DFT results

Compound, Symmetry, System, Method, Result
Fe6Ga2Al, C2/m, "double counting: fixed, bands: r2scan, kelvin: 600", r2SCAN+DMFT at 600 K with a fixed double counting, "magnetic ions' share of the states at the poorer edge of the gap by DMFT, taken as 0 if there is no gap or a wide band sets it 0.00 %"
CaNi2SiAs, #107, -, r²SCAN, shear modulus 58 GPa; Young's modulus 147 GPa